Simulation summary

## Sc3Ru4Si [P4/mmm], neutral Sc vacancy (14-fold site), 32-atom cell, from the pure elements
GGA-PBEsol results
E_f: 4.7 eV

## HfZrS2Se2 [P2/m]
r2SCAN0 results
computed widest band gap in the vicinity of the Fermi level: 2.080 eV
computed energy gap between occupied and unoccupied states: 2.080 eV

## RhPt2CuNi4 [I4/mmm, no. 139]
MACE-MPA-0 (machine-learned potential) results
ΔE_f: 0.0 eV atom⁻¹

## MgCd2Y3Cu3 [Amm2, no. 38]
r²SCAN results
atomic volume: 21 Å^3/atom

## Ti4Co3Ni [Amm2, no. 38]
r²SCAN results
density: 6.737 g/cc
mean distance to the closest neighbouring atom: 2.418 Å
lattice parameter a: 4.027 Å
b: 2.977 Å
length of lattice vector c: 17.56 Å
average distance d_avg from Co to the 11 nearest atoms: 2.635 Å

## La2RuIrP2O2 [P-4m2, no. 115], neutral vacant Ir site (Va_Ir), 32-atom supercell
r²SCAN results
density of states N(E) averaged over approximately E_F ± 0.4 eV: 0.160 states/eV per atom

## InGaAs2 [Pmc21], neutral As vacancy (site 2 of 2), 32-atom cell, from the pure elements
LDA results
remark: doubtful: it includes the strain energy of another functional's geometry
E_f: 2.7 eV

## CaAg2SnGe [Cmcm, no. 63]
MS-PBEl results
density of states N(E) averaged over approximately E_F ± 0.4 eV: 0.343 states/eV per atom

## Ga2PAs, (010) film, about 14 Å thick ({11-20} on the underlying hexagonal axes), with Sb for the outermost As
OFR2 results
electron affinity χ: 4.1 eV

## Pd6SnTe2(10-10) surface [P-62m, no. 189], thickness t = 6.4 Å
GGA-PBEsol results
density of states N(E) averaged over approximately E_F ± 0.2 eV: 0.525 states/eV per atom

## K2CaSn2S4 [C2/m, no. 12], neutral Ca self-interstitial (Ca_i), 27-atom simulation cell, with respect to the elemental phases
PET-OMat-S (machine-learned potential) results
E_f: -1.3 eV

## Li2UN2 [P-3m1], (11-20) surface, 8.6 Å film
GGA-PBEsol results
total magnetic moment per atom: 0.4 μ_B/atom

## Co3Si [Pm-3m], neutral Si vacancy, 32-atom cell
r²SCAN results
avg. 1NN radial relaxation around the defect (+ outward, − inward): -0.015 Å
largest displacement of a host atom: 0.015 Å

## Zr2Ta2AlC3 [P3m1], Ge substituting for C (site 4 of 6), 1 in 24
HSE results
substitution energy E_sub: 4.2 eV

## gold, substitutional Mg impurity (Mg_Au), site fraction 1/27
HSE results
remark: doubtful
substitution energy E_sub: -1.5 eV

## ZrTi6SnSi3 [R3m]
PET-OMAD-S (machine-learned potential) results
ΔE_f: -0.7 eV atom⁻¹

## NaSr2Ta3O9 [P-3m1], neutral O vacancy (5-fold site), 30-atom cell, from the pure elements
HSE results
remark: doubtful: it includes the strain energy of another functional's geometry
E_f: 6.7 eV

## LiCrSe2(10-10) surface [P-3m1, no. 164], thickness t = 9.5 Å
LDA+U results
electron affinity χ: 5.7 eV

## La3Co2Si2N3 [I4/mmm, no. 139]
r²SCAN results
density of states N(E) averaged over approximately E_F ± 0.2 eV: 0.371 states/eV per atom

## Ba2Zr3O8(110) surface [C2/m, no. 12], thickness t = 11.5 Å
GGA-PBEsol results
electron affinity χ: 1.4 eV

## Ir4Pt2AlCo5 [I4/mmm, no. 139]
PET-OMat-S (machine-learned potential) results
shear sound speed (polycrystalline): 2.683 km/s
Debye temperature Θ_D from the average sound velocity: 374.7 K

## BaNbNiAs2 [I-4m2, no. 119], neutral Ni self-interstitial (Ni_i), 25-atom supercell
GGA-PBEsol results
density of states N(E) averaged over approximately E_F ± 0.4 eV: 0.544 states/eV per atom

## Nb3Al2(100) surface [P4/mbm, no. 127], thickness t = 7.0 Å
r2SCAN+SOC results
vacuum work function: 4.2 eV

## Co2PdNi(100) surface [I-4m2, no. 119], thickness t = 7.3 Å
GGA-PBEsol results
density of states N(E) averaged over approximately E_F ± 0.2 eV: 1.222 states/eV per atom
spin polarization near E_F: -73.23 %
maximum spin magnetic moment on a single atom: 1.979 μ_B